Calculated properties

| compound | space group | theory | effective electron mass in the b direction [m0] | electron effective mass along c [m0] | electron effective mass along a [m0] |
|---|---|---|---|---|---|
| Hf(SO4)2 | Pnma | r2SCAN meta-GGA | 0.62 | 4.0 | 31 |